Calculations on GaSbO4 in P2/c with a calculation of effective masses (r2SCAN on HSE06's structure, without spin-orbit coupling) yield a hole effective mass in the lightest direction of 1.76 m0, a mh* along the heaviest direction of 12.16 m0, an energy separation to the next band at the valence band maximum of 0.39 eV, a minimum vertical separation between the two lowest conduction bands near the CBM (r2SCAN) of 3.73 eV and a smallest energy separation to the next band among states near the valence band maximum of 0.10 eV.